Simulation summary

Compound; Case; Method; Remark; log10 k_des (s⁻¹) at 200 °C; log10 k_des (s⁻¹) at 300 °C; log10 k_des (s⁻¹) at 400 °C
AlH2Br adsorbed on Al/Sc-terminated Al3Sc(111); -; detailed balance with unit sticking on optB88-vdW//rev-vdW-DF2; "the same calculation in rev-vdW-DF2 missed its lab check on binding energies; some starts fell apart, so it may be short-lived"; -1.3; 1.8; 3.9
MoCl3 adsorbed on Mo(111); -; detailed balance with unit sticking on optB88-vdW//rev-vdW-DF2; "the same calculation in rev-vdW-DF2 missed its lab check on binding energies; some starts fell apart, so it may be short-lived"; -56.0; -43.1; -34.1
N2 adsorbed on Rh(211); -; detailed balance with unit sticking on rev-vdW-DF2; this method missed its lab check on binding energies; 6.7; 8.1; 9.1
adsorbed Al(CH3CH(CH2)CH3)Cl2 on the Al-terminated (100) facet of RuAl; -; detailed balance with unit sticking on RPBE//rev-vdW-DF2; the same calculation in rev-vdW-DF2 missed its lab check on binding energies; 6.3; 8.4; 9.8
SiI3CH3 adsorbed on Cu(111); -; detailed balance with unit sticking on optB88-vdW//rev-vdW-DF2; the same calculation in rev-vdW-DF2 missed its lab check on binding energies; 7.4; 9.0; 10.1
Al(CH2CHCH2)Cl2 adsorbed on Al/Ir-terminated IrAl(110); -; detailed balance with unit sticking on rev-vdW-DF2; this method missed its lab check on binding energies; -10.7; -5.4; -1.8
MoF3 adsorbed on Mo/N-terminated β-Mo2N(001); -; detailed balance with unit sticking on optB88-vdW//rev-vdW-DF2; the same calculation in rev-vdW-DF2 missed its lab check on binding energies; -30.8; -22.2; -16.2
adsorbate cyclo[CH2CH2CH2CHCH] on a CoSi2(110) slab with Co and Si both in the terminating layer; -; detailed balance with unit sticking on optB88-vdW//rev-vdW-DF2; the same calculation in rev-vdW-DF2 missed its lab check on binding energies; 2.9; 5.5; 7.3
SiH3Cl on the Mo/Si-terminated (110) surface of tetragonal MoSi2; -; detailed balance with unit sticking on r2SCAN+rVV10//rev-vdW-DF2; the same calculation in rev-vdW-DF2 missed its lab check on binding energies; -0.6; 2.4; 4.4
SiF4 adsorbed on Co/Si-terminated CoSi(100); -; detailed balance with unit sticking on optB88-vdW//rev-vdW-DF2; the same calculation in rev-vdW-DF2 missed its lab check on binding energies; 12.0; 12.4; 12.6
TiBr4–TiSi2(131) adsorption system (Strukturbericht C54 substrate, Si/Ti termination, Miller indices in the a < b < c setting); -; detailed balance with unit sticking on rev-vdW-DF2; "this method missed its lab check on binding energies; some starts fell apart, so it may be short-lived"; -19.7; -13.3; -8.8
SiHF3 adsorbed on Ni/Si-terminated NiSi(111); -; detailed balance with unit sticking on r2SCAN+rVV10//rev-vdW-DF2; the same calculation in rev-vdW-DF2 missed its lab check on binding energies; 12.6; 13.0; 13.1
SiCl3F adsorbed at the (011) face of IrSi with Si termination (axis convention b < a < c); -; detailed balance with unit sticking on r2SCAN+rVV10//rev-vdW-DF2; the same calculation in rev-vdW-DF2 missed its lab check on binding energies; 11.3; 12.0; 12.5
CO adsorbed on Si-terminated tetragonal WSi2(112); -; detailed balance with unit sticking on rev-vdW-DF2; this method missed its lab check on binding energies; 7.6; 9.1; 10.0
(CH3)2NNH2 adsorbed on Ru(0001); -; detailed balance with unit sticking on r2SCAN+rVV10//rev-vdW-DF2; the same calculation in rev-vdW-DF2 missed its lab check on binding energies; -3.3; 0.4; 2.9
Al(N(CH3)2)2(acac) adsorbed on Al/Co-terminated CoAl(110); acac: acetylacetonate; detailed balance with unit sticking on rev-vdW-DF2; this method missed its lab check on binding energies; -4.8; -0.1; 3.3
Al(C2H5)Br2 adsorbed on Al-terminated Al3Ta(110); -; detailed balance with unit sticking on optB88-vdW//rev-vdW-DF2; the same calculation in rev-vdW-DF2 missed its lab check on binding energies; -4.4; -0.6; 2.1
W(110) with adsorbed CH3I; -; detailed balance with unit sticking on RPBE//rev-vdW-DF2; the same calculation in rev-vdW-DF2 missed its lab check on binding energies; 10.2; 11.0; 11.5
Ir(111) with adsorbed HN(CH3)2; -; detailed balance with unit sticking on r2SCAN+rVV10//rev-vdW-DF2; the same calculation in rev-vdW-DF2 missed its lab check on binding energies; -0.8; 2.3; 4.5
CH3NCH2 adsorbed on HfN(100) exposing both Hf and N atoms; -; detailed balance with unit sticking on RPBE//rev-vdW-DF2; "the same calculation in rev-vdW-DF2 missed its lab check on binding energies; the program warned about an electronic state"; 3.1; 5.5; 7.2
CH3CHNCH3 adsorbed on Al-terminated theta-CuAl2(001); -; detailed balance with unit sticking on r2SCAN+rVV10//rev-vdW-DF2; the same calculation in rev-vdW-DF2 missed its lab check on binding energies; -6.7; -2.3; 0.7
SiI3N(C(CH3)(NCH(CH3)2))(CH(CH3)2) adsorbed on Ni-terminated δ-Ni2Si(100) (axes b < a < c); -; detailed balance with unit sticking on r2SCAN+rVV10//rev-vdW-DF2; "the same calculation in rev-vdW-DF2 missed its lab check on binding energies; a lower, chelated state may have been missed"; -3.1; 0.9; 3.7
Ni(CH2CHCH2)Cp adsorbed on Si-terminated NiSi2(111); -; detailed balance with unit sticking on r2SCAN+rVV10//rev-vdW-DF2; the same calculation in rev-vdW-DF2 missed its lab check on binding energies; -1.7; 1.7; 4.1
CH3CH2CH3 adsorbed on Si-terminated ZrSi2(021) (axes c < a < b); -; detailed balance with unit sticking on optB88-vdW//rev-vdW-DF2; the same calculation in rev-vdW-DF2 missed its lab check on binding energies; 11.7; 12.2; 12.5
Al(CH3CH(CH3)O)(N(CH3)2)2 adsorbed on Al-terminated γ-TiAl(110); -; detailed balance with unit sticking on RPBE//rev-vdW-DF2; the same calculation in rev-vdW-DF2 missed its lab check on binding energies; 8.9; 11.1; 12.7
Ni(111) with adsorbed Al(CH3)2Cl; -; detailed balance with unit sticking on optB88-vdW//rev-vdW-DF2; "the same calculation in rev-vdW-DF2 missed its lab check on binding energies; a bond is so stretched that an adsorbate may be little more than its pieces; a pose with a barely broken bond is lower; some starts fell apart, so it may be short-lived"; 2.2; 4.8; 6.6
Co(0001) with adsorbed SiCl4; -; detailed balance with unit sticking on optB88-vdW//rev-vdW-DF2; the same calculation in rev-vdW-DF2 missed its lab check on binding energies; 10.4; 11.2; 11.7
Al(CH3CH(CH2)CH3)F2 adsorbed on Al/Ni-terminated NiAl(110); -; detailed balance with unit sticking on r2SCAN+rVV10//rev-vdW-DF2; the same calculation in rev-vdW-DF2 missed its lab check on binding energies; -4.5; -0.6; 2.1
SiHBr3 adsorbed on Si-terminated NbSi2(10-12); -; detailed balance with unit sticking on rev-vdW-DF2; "this method missed its lab check on binding energies; some starts fell apart, so it may be short-lived"; 12.1; 12.8; 13.3
Al(CH2CHCH2)(N(CH3)2)2 adsorbed on the (110) surface of RhAl terminated by both Al and Rh; -; detailed balance with unit sticking on optB88-vdW//rev-vdW-DF2; the same calculation in rev-vdW-DF2 missed its lab check on binding energies; -12.6; -6.6; -2.5
Pt(111) with adsorbed HCHO; -; detailed balance with unit sticking on r2SCAN+rVV10//rev-vdW-DF2; the same calculation in rev-vdW-DF2 missed its lab check on binding energies; 7.2; 9.0; 10.1
SiH4 adsorbed at the (011) face of PtSi with Si termination (axis convention b < a < c); -; detailed balance with unit sticking on optB88-vdW//rev-vdW-DF2; the same calculation in rev-vdW-DF2 missed its lab check on binding energies; 11.1; 11.4; 11.6